Calculated properties

Pnma SrTa2O6(001) on I-42d CuInS2(110)
functional: r2SCAN+rVV10
interface separation energy: 0.545 J/m²
minimum interfacial distance: 2.20 angstrom
interfacial dipole shift: -1.36 eV

rhombohedral indium monoselenide (0001)/Ba4As2O (001)
functional: r2SCAN+rVV10
interface separation energy: 0.427 J/m²
minimum interfacial distance: 3.46 angstrom
interfacial dipole shift: 1.57 eV

F-43m YNiSb(110) on I41/amd HfSiO4(101)
functional: r2SCAN+rVV10
interface separation energy: 1.56 J/m²
minimum interfacial distance: 2.34 angstrom
interfacial dipole shift: 1.06 eV

bismuth metasilicate (100)/CZTS (100)
functional: r2SCAN+rVV10
interface separation energy: 1.11 J/m²
minimum interfacial distance: 1.99 angstrom
interfacial dipole shift: 0.132 eV